Computed values

| Formula | Functional | Remark | E(substitutional Mo) − E(most stable Mo state there) [eV] | Relative energy of the substitutional Mo–vacancy pair on Ru sites, referenced to the most stable Mo state there [eV] |
|---|---|---|---|---|
| Mo diffusion along the (10-13)[1-210] symmetric tilt grain boundary in hcp Ru | DFT (r2SCAN) | this method missed its lab check | 0.00 | 2.00 |